MACE-MPA-0 (machine-learned potential) run on Ir2PtCuAl8 (space group C222) finished: bulk modulus B = 145 GPa
PET-OMat-S+D3(BJ) (machine-learned potential) run on BiSbSeTe2 (space group C2/m), C2/m-ordered, unlike-pair fraction 67% finished: E_f = -0.25 eV/atom
MACE-MPA-0 (machine-learned potential) run on Fe2O3 (space group R-3c), +3% biaxial strain in (0001), no Poisson relaxation finished: E(ε) − E(0) = 27.77 meV/atom, direction-averaged in-plane stress σip (positive for tension) = 13.56 GPa
EAM (force field) run on PtAu (space group P4/mmm), +0.5% biaxial strain in the (110) plane (remark: without LO-TO splitting) finished: maximum zone-center phonon frequency (no LO-TO splitting) = 139 cm^-1